r2SCAN gives SrCdCu2As2 (space group P-3m1) a density of 6.673 g/cm³, a mean distance to the nearest neighbour of 2.636 Å, a lattice constant a of 4.198 Å, a lattice constant c of 7.778 Å and a mean distance from the Cd site to its 12 nearest neighbours of 2.943 Å.